crystal; space group; method; theoretical smallest valence-to-conduction band separation at the same k-point [eV]
GaInTe5; #82; DFT-HSE06; 1.54
Be5CN2; I-4m2; DFT-r2SCAN; 2.99
RbSbF6; #148; DFT-HSE06; 7.78
AlOF; #59; DFT-HSE06; 7.72
RbSb4O6I; P6/mmm; DFT-HSE06; 3.56
cubic PbCsF3; #221; DFT-HSE06; 3.81
Na3TlI4; I4/mmm; DFT-HSE06; 2.97
AlGeSe; R-3m; DFT-HSE06; 1.41